First-principles data

ordered Mg$_{0.5}$Zn$_{0.5}$O (space group Pmc2$_1$), neutral Mg vacancy defect ($\mathrm{v_{Mg}}$), 32-atom cell, from the pure elements / MACE-MPA-0 (machine-learned potential) / formation energy E$_f$: 6.71 eV
SrMg4Ti (space group P-6m2), neutral Ti-on-Mg antisite (next to 6 Mg), 36-atom cell, from the pure elements / PET-OMat-S (machine-learned potential) / formation energy E$_f$: 1.39 eV
TiSnS2Se2 (space group P3m1), neutral Sn-on-Ti antisite, 24-atom cell, from the pure elements / PBE+D3(BJ) / formation energy E$_f$: 2.75 eV
Ta3NbC4 (space group Cmmm), neutral C vacancy (next to 1 Nb and 5 Ta), 32-atom cell, from the pure elements / PET-OMAD-S (machine-learned potential) / formation energy E$_f$: 0.36 eV
Ta2Nb4AsP5 (space group Cm), neutral Nb vacancy (site 4 of 4), 36-atom cell, from the pure elements / SevenNet-0 (machine-learned potential) / formation energy E$_f$: 1.90 eV
LaY$_3$Al$_8$ (space group P$\bar{4}$m2), neutral La on the Y site ($\mathrm{La_{Y}}$) (next to 12 Al and 4 Y), 24-atom cell, from the pure elements / PET-MAD-S 1.6 (machine-learned potential) / formation energy E$_f$: 0.18 eV
ordered Ge$_{1.5}$Si$_{1.5}$N$_4$ (space group P$\bar{6}$), neutral Si on the N site ($\mathrm{Si_{N}}$) (next to 3 Si), 28-atom cell, from the pure elements / r²SCAN / formation energy E$_f$: 8.02 eV
ordered Sn$_{0.25}$Si$_{0.5}$Ge$_{0.25}$O$_2$ (space group P1), neutral O vacancy defect ($\mathrm{v_{O}}$) (site 2 of 8), 24-atom cell, from the pure elements / GGA-PBEsol / formation energy E$_f$: 3.51 eV
TiPtPd2Si4 (space group Pm), neutral Si-on-Pt antisite, 32-atom cell, from the pure elements / LDA / formation energy E$_f$: 2.43 eV
pyrochlore Cd$_2$Ta$_2$O$_7$, neutral Ta vacancy defect ($\mathrm{v_{Ta}}$), 44-atom cell, from the pure elements / SevenNet-l3i5 (machine-learned potential) / formation energy E$_f$: 16.86 eV
Ir3Al (space group Pm-3m), neutral Al vacancy, 32-atom cell, Ir-rich / r²SCAN / formation energy E$_f$: 2.23 eV
Fe$_2$Ni$_3$Zn (space group Pmmm), neutral Fe on the Ni site ($\mathrm{Fe_{Ni}}$) (next to 4 Fe, 4 Ni and 4 Zn), 36-atom cell, from the pure elements / r2SCAN+rVV10 (remark: doubtful: it includes the strain energy of another functional's geometry) / formation energy E$_f$: 0.55 eV
cubic Laves phase HfZn$_2$, neutral Zn vacancy defect ($\mathrm{v_{Zn}}$), 24-atom cell, Zn-rich / GGA-PBEsol / formation energy E$_f$: 1.87 eV
tetragonal WSi2 (space group I4/mmm), neutral C interstitial, 27-atom cell, W-rich / GGA-PBE (remark: doubtful: it includes the strain energy of another functional's geometry) / formation energy E$_f$: 4.94 eV
InGaZnO$_4$ (space group R3m), neutral Ga on the Zn site ($\mathrm{Ga_{Zn}}$), 28-atom cell, from the pure elements / PET-OMat-S (machine-learned potential) / formation energy E$_f$: -0.21 eV
LiBO$_2$ (space group P2$_1$/c), neutral O vacancy defect ($\mathrm{v_{O}}$) (4-fold site), 32-atom cell, from the pure elements / GGA-PBE (remark: doubtful: it includes the strain energy of another functional's geometry) / formation energy E$_f$: 6.40 eV
WNbTe4, neutral Nb vacancy (V_Nb) in a sheet, 36-atom cell, from the pure elements / SevenNet-l3i5 (machine-learned potential) / formation energy E$_f$: 2.05 eV
A15 Nb$_3$Ga, neutral H in an interstitial position ($\mathrm{H_{i}}$), 32-atom cell, Nb-rich / r²SCAN / formation energy E$_f$: -0.33 eV
Li2Ga (space group Cmcm), neutral Li vacancy (14-fold site), 36-atom cell, Ga-rich / GGA-PBEsol / formation energy E$_f$: 0.30 eV
BiSbSe$_3$ (space group R3m), neutral Sb vacancy defect ($\mathrm{v_{Sb}}$), 35-atom cell, from the pure elements / PBE+D3(BJ) / formation energy E$_f$: 2.30 eV
BN (space group Fmm2), neutral B vacancy defect ($\mathrm{v_{B}}$), 24-atom cell, B-rich / r²SCAN (remark: doubtful: it includes the strain energy of another functional's geometry) / formation energy E$_f$: 10.26 eV
NiAs-type PtSn (space group P6$_3$/mmc), neutral Pt vacancy defect ($\mathrm{v_{Pt}}$), 32-atom cell, Sn-rich / r²SCAN / formation energy E$_f$: 0.26 eV
MgCl$_2$ (space group P4$_2$/mnm), neutral interstitial Mg ($\mathrm{Mg_{i}}$), under -1% of biaxial strain in the (001) plane, 24-atom cell, Mg-rich / GGA-PBE / formation energy E$_f$: 3.03 eV
W$_3$S$_5$Se, neutral W vacancy defect ($\mathrm{v_{W}}$) (next to 4 S and 2 Se) in a sheet, 27-atom cell, from the pure elements / GGA-PBE (remark: doubtful: it includes the strain energy of another functional's geometry) / formation energy E$_f$: 6.20 eV